According to r²SCAN, a Re_Mg center in periclase (MgO) (defect charge of -1) has an interatomic separation r(Re-O) for the 6 O atoms closest to Re of 2.25 Å and a longitudinal force constant ΦL(Re–O) for the 6 O atoms nearest to Re of 8.4 eV/Å².